DFT results

Calculations on HfMnO3 [R3c] (gap: HSE06, wavelength: 589, thickness: 500) with an independent-particle absorption spectrum (r2SCAN+U, shifted to HSE06's gap) yield a computed height of the onset of absorption above the band gap of 0.35 eV, a refractive index at 589 nm of 2.07 and a birefringence at 589 nm of 0.039.

With an independent-particle absorption spectrum (r2SCAN, shifted to HSE06's gap), we obtain for Ac7Ca14P6NI28 [P3] (gap: HSE06, wavelength: 589, thickness: 500) a computed height of the onset of absorption above the band gap of 0.06 eV, a refractive index at 589 nm of 2.22 and a birefringence at 589 nm of 0.108.

Calculations on PdGe11O24 [C2] (gap: own, wavelength: 589, thickness: 500) with r2SCAN yield a computed height of the onset of absorption above the band gap of 0.12 eV, a computed Kane energy of the transition across the least direct gap of 0.00 eV, a refractive index at 589 nm of 2.13 and a birefringence at 589 nm of 0.061.

With an independent-particle absorption spectrum (r2SCAN, shifted to HSE06's gap), we obtain for CuLiP2N4 [I-4] (gap: HSE06, wavelength: 589, thickness: 500) a computed height of the onset of absorption above the band gap of 0.98 eV, a refractive index at 589 nm of 2.18 and a birefringence at 589 nm of 0.004.